First-principles data

crystal & symmetry & system & functional & remark & result \\
\hline
CoAuGa3 & No. 156 & - & LDA & - & ρ 10.40 g/cm3; average nearest-neighbor distance 2.442 Å; cell length a 4.095 Å; c 5.112 Å; average Ga-site bond length (first coordination sphere) 2.632 Å \\
YSc4N5 & I4/m & +2% biaxial strain in the (110) plane, other dimensions held & PET-MAD-S 1.6 (machine-learned potential) & without LO-TO splitting & maximum zone-center phonon frequency (no LO-TO splitting) 551 cm^-1 \\
Mn2Te3 & No. 167 & +1.6% biaxial strain in the (0001) plane & LDA & - & N(E) within ~0.2 eV of EF 0.847 states/eV per atom; largest single-site spin moment (m_max) 2.559 μB \\
AlGaPSb & No. 6 & on the lattice of AlGaPAs & PBEsol & doubtful: the gap is so narrow that the bands may be crossed or inverted & calculated Eg (direct) 0.250 eV \\
V3Mn3Sn2 & No. 6 & +1% uniaxial strain along [010] & LDA & - & N(E) within ~0.2 eV of EF 1.006 states/eV per atom; spin polarization near the Fermi level 7.82 %; largest single-site spin moment (m_max) 1.373 μB \\
BaSn2S3 & Cmcm & - & PET-OMat-S (machine-learned potential) & without LO-TO splitting & maximum zone-center phonon frequency (no LO-TO splitting) 271 cm^-1 \\
lanthanum tantalate & No. 115 & on the lattice of YTaO4 & HSE06 & - & calculated Eg (direct) 3.179 eV \\
Fe2CoNi5 & No. 47 & -1.6% biaxial strain in the (100) plane & PBE & - & N(E) within ~0.2 eV of EF 0.656 states/eV per atom; spin polarization near the Fermi level -55.07 %; largest single-site spin moment (m_max) 2.764 μB \\
Pb3ZrTi2O9 & No. 35 & - & PBE+U & - & calculated energy band gap 2.49 eV \\
zinc silicon nitride & No. 187 & at 4 GPa & rev-vdW-DF2 & - & atomic volume 11.4 Å³/atom \\
PbSi4C5 & No. 82 & - & GLLB-SC & - & directionally averaged hole effective mass (harmonic mean) 0.535 m0 \\
Al8P7Sb & No. 8 & - & GFN1-xTB (tight binding) & - & lowest q = 0 optical phonon frequency ν_opt (minus sign if imaginary) 29.40 cm^-1 \\
NaTlF4 & No. 166 & - & PBE & - & bulk modulus B0 63 GPa \\
SiGe7 & Amm2 & -1% uniaxial strain along [010] & r2SCAN & - & E(ε) − E(0) 0.977 meV per atom; tension-positive uniaxial stress -1.464 GPa \\
α-beryllium oxide & - & +3% uniaxial strain along [11-20], other dimensions held & PBEsol & - & average nearest-neighbor distance 1.655 Å; shortest O–X distance (X in the first shell) 1.655 Å; maximum first-shell O–neighbour separation r_max 1.671 Å \\
TaWS4 & No. 187 & +3% biaxial strain in the (0001) plane, other dimensions held & LDA & - & N(E) within ~0.2 eV of EF 0.411 states/eV per atom; E(ε) − E(0) 28.51 meV per atom; average in-plane stress (tensile positive) 8.281 GPa \\
In3P2N & Cmc21 & - & PBEsol & - & ρ 5.412 g/cm3; average nearest-neighbor distance 2.296 Å; cell length a 11.85 Å; cell parameter along the b axis 6.789 Å; c 6.412 Å; average In-site bond length (first coordination sphere) 2.177 Å \\
Ce3ZrO8 & No. 12 & at 10 GPa & r2SCAN & - & atomic volume 12.2 Å³/atom \\
Au2AgCu & No. 225 & - & WC & - & N(E) within ~0.2 eV of EF 0.278 states/eV per atom; mean carrier speed at the Fermi energy 12.51 10⁵ m/s \\
GeSiO4 & C2 & -0.5% uniaxial strain along [001] & PBE+D3(BJ) & - & atomic volume 15.3 Å³/atom \\
D0a NbNi3 & - & +2.4% biaxial strain in the (010) plane, other dimensions held & LDA (VWN) & - & N(E) within ~0.2 eV of EF 0.673 states/eV per atom \\
MgNbMo2 & No. 10 & - & PBEsol & - & ⟨dNN⟩ (Mg site, 14-fold coordination) 2.967 Å \\
RuO2 & P42/mnm & - & revPBE & - & N(E) within ~0.2 eV of EF 0.567 states/eV per atom \\
ReNi2Si & No. 225 & - & PBEsol & - & atomic volume 11.8 Å³/atom \\
Cs3CoF6 & No. 225 & - & SevenNet-0 (machine-learned potential) & not the ground state & lowest q = 0 optical phonon frequency ν_opt (minus sign if imaginary) -53.42 cm^-1 \\
ZnSnO2 & P21/m & - & r2SCAN+D3(BJ) & - & directionally averaged hole effective mass (harmonic mean) 1.594 m0 \\
InGaAl2O6 & No. 146 & -1% uniaxial strain along [0001] & r2SCAN & - & average transverse strain 0.211 % \\
CrFeHgZn & No. 99 & at 4 GPa & RPBE & not the ground state; doubtful: it relaxed to a cell whose proportions differ from the given one's by over 8% & atomic volume 15.7 Å³/atom \\
YLi2B2C & I4/mmm & on the lattice of YNi2B2C & PBE & - & average nearest-neighbor distance 1.832 Å; ⟨dNN⟩ (Li site, 4-fold coordination) 2.141 Å \\
TaNbVN3 & No. 156 & - & PW91 & - & N(E) within ~0.2 eV of EF 0.114 states/eV per atom \\
rubidium magnesium fluoride & No. 221 & on the lattice of KMgF3 & r2SCAN & - & bulk modulus B0 103 GPa \\
lithium tetrachlorogallate & No. 12 & +3% uniaxial strain along [010] & LDA & - & E(ε) − E(0) 3.154 meV per atom; tension-positive uniaxial stress 2.028 GPa \\